DFT results

compound	case	method	remark	result
single oxygen vacancy near the interface between (100)-oriented orthorhombic HfO2 and the amorphous Al2O3 beneath it	distance to interface 1 = 4.2 Å, in a-Al2O3, Al coordination number 3	TASK	one site in one model; a metastable level in HSE06; not converged with the cell's size; a lower structure may be missing; the same calculation in HSE06 missed its lab check	ε(+2/+1) − E_VBM (orthorhombic HfO2) 4.12 eV
single oxygen vacancy near the interface between (100)-oriented orthorhombic HfO2 and the amorphous SiO2 beneath it	in orthorhombic HfO2, 0.3 Å from interface 2, at a mixed 2Hf/1Si coordinated site	TASK	one site in one model; a metastable level in HSE06; a nearby site is lower; a lower state of another sort isn't counted; the same calculation in HSE06 missed its lab check	ε(+1/0) − E_VBM (orthorhombic HfO2) 1.99 eV